Calculated properties

r2SCANh gives AgPdO3 (Cmmm) (remark: the magnetic order is undecided) a largest atomic moment of 0.28 μB, a magnetisation of 0.11 T and a lead of parallel spins over the best other order of 2 meV per magnetic atom.
r2SCAN+rVV10 gives EuAg8Hg15B8Se32 (P-4) a largest atomic moment of 6.76 μB, a magnetisation of 0.00 T, a size of the spin polarisation at Fermi level of 0.00 % and a lead of parallel spins over the best other order of -5 meV per magnetic atom.
r2SCAN+rVV10 gives NaSc6RuI12 (R3) (remark: the magnetic order is undecided) a largest atomic moment of 0.25 μB and a magnetisation of 0.00 T.
r2SCAN+rVV10 gives LiGdGe30Te24Se8 (P1) (remark: the magnetic order is undecided) a largest atomic moment of 7.02 μB, a magnetisation of 0.05 T and a lead of parallel spins over the best other order of 0.0 meV per magnetic atom.
r2SCAN+U predicts that Fe6Sb6O17 (P-4) has a largest atomic moment of 3.88 μB, a magnetisation of 0.00 T and a lead of parallel spins over the best other order of -91 meV per magnetic atom.
DFT-r2SCAN predicts that Ba2AgWO6 (I4/m) (remark: the magnetic order is undecided) has a largest atomic moment of 0.35 μB, a magnetisation of 0.06 T, a size of the spin polarisation at Fermi level of 45 % and a lead of parallel spins over the best other order of 0.0 meV per magnetic atom.
r2SCAN+rVV10 gives Bi14SnTcAs8S12 (P3m1) a largest atomic moment of 1.93 μB, a magnetisation of 0.00 T and a lead of parallel spins over the best other order of -15 meV per magnetic atom.
DFT-r2SCAN gives Mn2Fe7Si3 (Cmcm) a largest atomic moment of 2.89 μB, a magnetisation of 1.87 T, a size of the spin polarisation at Fermi level of 7 % and a lead of parallel spins over the best other order of 38 meV per magnetic atom.
r2SCAN+U predicts that FeAlCrO4 (P4122) has a largest atomic moment of 3.33 μB, a magnetisation of 0.16 T and a lead of parallel spins over the best other order of -28 meV per magnetic atom.
DFT-r2SCAN predicts that Ag7MnTiV7O8F32 (P1) (remark: the magnetic order is undecided) has a largest atomic moment of 4.17 μB, a magnetisation of 0.08 T and a lead of parallel spins over the best other order of 0.0 meV per magnetic atom.
r2SCAN+U gives Co8PoO4(SO4)7 (Cmm2) a largest atomic moment of 2.63 μB, a magnetisation of 0.00 T and a lead of parallel spins over the best other order of -7.6 meV per magnetic atom.
r2SCAN+U gives LiNi16IrO18 (Cm) a largest atomic moment of 1.66 μB, a magnetisation of 0.00 T and a lead of parallel spins over the best other order of -94 meV per magnetic atom.